We ran r2SCAN+rVV10 on K3LiCe3S8 (space group R-3m) and found that its energy of formation is -1.81 eV/atom. We ran r2SCAN on Ca2MgZn4In3 (space group P-4m2) and found that its energy of formation is -0.29 eV/atom. When Ba2Mg3Ag2 (space group C2/m) is calculated with r2SCAN, the energy of formation is -0.18 eV/atom. When Cs2CeInCl6 (space group Pmmn) is calculated with r2SCAN+U, the energy of formation is -2.18 eV/atom. When Ca4PuH10 (space group R-3m) is calculated with r2SCAN, the energy of formation is -0.64 eV/atom. When K2MgBr6 (space group C2/m) is calculated with r2SCAN+rVV10, the energy of formation is -1.37 eV/atom. When W2Ni8Pt (space group C2/m) is calculated with r2SCAN, the energy of formation is -0.05 eV/atom. We ran r2SCAN+U on Sr3Ni2PuO9 (space group P-3m1) and found that its energy of formation is -2.45 eV/atom. When NiPdGa (space group Cm) is calculated with r2SCAN, the energy of formation is -0.42 eV/atom. We ran r2SCAN+rVV10 on C4H7N5O (space group P-1) and found that its energy of formation is -0.24 eV/atom. We ran r2SCAN on ScMgPtCu (space group F-43m) and found that its energy of formation is -0.71 eV/atom. We ran r2SCAN on Nb12RhSn3 (space group Pmmm) and found that its energy of formation is -0.24 eV/atom. We ran r2SCAN+rVV10 on C14H8O2 (space group P21/c) and found that its energy of formation is -0.07 eV/atom. We ran r2SCAN on La5Ag4Sn (space group P4/mmm) and found that its energy of formation is -0.37 eV/atom. We ran r2SCAN on Sc2Pd5Ga (space group Pbam) and found that its energy of formation is -0.89 eV/atom. When LaNiAl3 (space group I4mm) is calculated with r2SCAN, the energy of formation is -0.57 eV/atom. We ran r2SCAN on TiFe5Al4 (space group P4/mmm) and found that its energy of formation is -0.20 eV/atom. We ran r2SCAN+rVV10 on Ba2CuAsP (space group Pmmn) and found that its energy of formation is -1.00 eV/atom. When Au2CuAl (space group C2/m) is calculated with r2SCAN, the energy of formation is -0.25 eV/atom. We ran r2SCAN on V3Zn2 (space group I4/mmm) and found that its energy of formation is -0.09 eV/atom. When La3Ga (space group P21/m) is calculated with r2SCAN, the energy of formation is -0.33 eV/atom. When TaRhGe (space group Pnma) is calculated with r2SCAN, the energy of formation is -0.59 eV/atom. When C10H10Br2Cl4CoN2 (space group P-1) is calculated with r2SCAN+rVV10, the energy of formation is -0.24 eV/atom. When RaAgF6 (space group R-3m) is calculated with r2SCAN, the energy of formation is -2.22 eV/atom.